According to r²SCAN, barium iridium gallium nitride (Ba2IrGaN) (space group P4/mmm, tetragonal) has a near-Fermi-level density of states (DOS, window half-width ≈ 0.4 eV) of 0.581 states/eV per atom.
According to r2SCAN-L, Li2BrI (space group I-42d, tetragonal) has a calculated Eg (direct) of 4.852 eV.
According to r²SCAN, a neutral Ag vacancy in CaAg2Cu9 (space group C2/m) (36-atom cell) has an average outward displacement of the defect's nearest neighbors of -0.004 Å and a largest displacement magnitude among host-lattice atoms of 0.063 Å.
According to LDA, a 2D form of Bi2Te3 (dibismuth tritelluride) (space group R3m, rhombohedral) (2 layers) (remark: doubtful) has an IP of 5.2 eV. In the lab, Bi2Te3 (R-3m) shows an ionisation energy of 5.3 eV (photoemission threshold).
At the PBEsol level, a neutral vacancy on the Cs sublattice in cesium potassium chromium bromide (Cs2KCrBr6) (space group Fm-3m, cubic) (30-atom cell) shows a cell spin magnetic moment of 8 Bohr magnetons and a maximum spin magnetic moment on a single atom of 2.740 Bohr magnetons.
At the HSE06 level, Sn-site Ti in CoSn2 (cobalt distannide) (space group I4/mcm, tetragonal) (1 in 16) shows a substitutional energy of -0.8 eV.
At the PBEsol level, the (110) surface plane of Ti-Mo-Ru compound Ti2Mo2Ru (space group I4/mmm, tetragonal) (6.5 Å film) shows a near-Fermi-level density of states (DOS, window half-width ≈ 0.2 eV) of 0.901 states/eV per atom.
According to BEEF-vdW, Se-site S (site 2 of 2) in Mg2Cd2Se3Te (space group C2, monoclinic) (1 in 12) (remark: doubtful: it includes the strain energy of another functional's geometry) has a substitutional energy of -0.2 eV.
At the PBEsol level, the CsSnF2Br(010) surface (space group Cm, monoclinic) (10.7 Å film) shows a surface energy of 0.1 J m⁻².
At the OFR2 level, the Ca2Ge3O8(110) surface (space group C2/m, monoclinic) (10.3 Å film) shows an electron affinity (EA) of 3.2 eV.
According to r2SCAN+D3(BJ)-ATM, a 2D form of WMo3Se4Te4 (space group Cm, monoclinic) (2 layers) (remark: doubtful) has an electron affinity (EA) of 4.9 eV.
According to OFR2, a (0001) surface slab of lithium nickel oxide (Li2NiO2) (about 10 Å thick, with Na for the outermost Li) has a work function of 3.1 eV.